Computed values

1. CuHfInNi in F-43m: r²SCAN Bader partial charge averaged over Hf sites 1.50 e, Bader partial charge averaged over Ni sites -0.90 e, Bader partial charge averaged over Cu sites -0.59 e, Bader partial charge averaged over In sites -0.01 e
2. BiNa2Se4Sm in P2/m: r2SCAN+rVV10 electron DOS effective mass 0.50 mₑ, CB effective density of states at 300 K 8.8e+18 cm⁻³, E_CB2 − E_CB1 0.55 eV, hole mass 0.50 mₑ, DOS effective mass m*_DOS (holes) 0.64 mₑ, NV (300 K) 1.3e+19 cm⁻³
3. Au2Cu8Pt in Immm: r²SCAN absorption cross section per particle volume (C_abs/V) for a small sphere immersed in water, 400 to 700 nm 22 μm²/μm³, absorption cross section per particle volume (C_abs/V) for a small sphere immersed in water, 700 to 1350 nm 4.0 μm²/μm³
4. BaCuSr3 in Pm-3m: r²SCAN partial DOS of Ba 5d states at EF per eV and Ba atom 1.39, partial DOS of Sr 4d states at EF per eV and Sr atom 0.65, partial DOS of Cu 3d states at EF per eV and Cu atom 0.029
5. Mn3MoSc2 in C2/m: r2SCAN+SOC magneto-crystalline anisotropy energy density K_MCA 1.00 MJ/m³, magnetocrystalline anisotropy (MCA) 0.21 meV per magnetic atom
6. AuIn2Ti in P4/mmm: r²SCAN (remark: metallic, and in good metals electrons carry most of the heat) electronic thermal conductivity LσT at 300 K (Wiedemann–Franz) 31 W m⁻¹ K⁻¹, Pugh ratio (K/G) 2.32, speed of sound (longitudinal) 3.86 km s⁻¹, transverse sound velocity 2.02 km s⁻¹, mean sound speed 2.26 km s⁻¹, TD 251 K, lower limit of lattice thermal conductivity 0.61 W m⁻¹ K⁻¹
7. C9H10O3 in P2_1: r2SCAN+rVV10 elastic stiffness constant C44 9.0 GPa, elastic stiffness constant C55 6.7 GPa, elastic stiffness constant C66 10.3 GPa, elastic stiffness constant C15 -0.5 GPa, elastic stiffness constant C25 0.0 GPa, elastic stiffness constant C35 3.7 GPa
8. Sr3ZnGe3 in C2/m: r²SCAN ρλ figure of merit along the worst transport axis 183 ×10⁻¹⁶ Ω m²